TaNb2 (I4/mmm) by r2SCAN+SOC => V/N 18.0 A^3/atom
Mg4Rh2Ag3 (P-3m1, No. 164), (10-10) surface, 7.7 Å thin film by r2SCAN => near-Fermi-level density of states (DOS, window half-width ≈ 0.2 eV) 0.413 states/eV per atom
Ag2Cu3Al8 (Cmmm), neutral Al vacancy (10-fold site), 26-atom cell by HSE06 => near-Fermi-level density of states (DOS, window half-width ≈ 0.4 eV) 0.226 states/eV per atom
Y2IrNi3 (R-3m, No. 166), Co_Ir, substituted fraction x = 1/4 by MACE-MPA-0 (machine-learned potential) => substitution energy E_sub 1.31 eV